Computed values

Task: estimate the r2SCAN with HSE06's shift result for amorphous Ge22Sb22Te32Se24 (remark: a learned potential made the glass).
Answer: refractive index n at λ = 1550 nm 3.953

Task: estimate the r2SCAN with HSE06's shift result for a-SiBBaOxNy (Si:B:Ba = 84:10:6, O:N = 32:68) (remark: a learned potential made the glass).
Answer: computed Tauc-plot optical bandgap 4.82 eV and refractive index n at λ = 633 nm 1.841

Task: estimate the r2SCAN meta-GGA result for amorphous Al95Ti5 oxide (remark: a learned potential made the glass).
Answer: total dielectric constant (electronic + ionic) 9.35

Q: What does r2SCAN with HSE06's shift give for a-Ge₀.₂₁As₀.₂₁Te₀.₂₈Se₀.₃ (remark: a learned potential made the glass; this method failed a lab check: Tauc gap, between like materials)?
A: The computed Tauc-plot optical bandgap is 1.00 eV.

Task: estimate the r2SCAN with HSE06's shift result for amorphous As30S70 (remark: a learned potential made the glass).
Answer: refractive index n at λ = 1550 nm 2.321

Task: estimate the r2SCAN+rVV10 result for a-Ta₀.₄₅Ti₀.₂₉Zr₀.₂₆O₂.₂₂₅ (remark: a learned potential made the glass).
Answer: mass per unit volume 6.271 g/cm³, Young's modulus E 110 GPa, avg. CN of cations 5.90, mean nearest-neighbour bond distance 2.011 Å and ΔE_f -3.25 eV per atom

Q: What does r2SCAN meta-GGA give for amorphous Sn49Ga29In22 oxide (remark: a learned potential made the glass)?
A: The total dielectric constant (electronic + ionic) is 14.3.

Q: What does a learned potential give for a-Ga₀.₀₈Ge₀.₂₄As₀.₁Se₀.₅₈?
A: The density (d) is 4.394 g/cm³, the total atom concentration is 34.68 atoms/nm³ and the average CN is 2.823.